r2SCAN+rVV10 predicts that triclinic Ca1 La3 Ni2 Si2 (P1) (at the lattice parameters of CaLa3Pt2Si2) has a density of states within about 0.4 eV of the Fermi level of 0.806 states/eV per atom.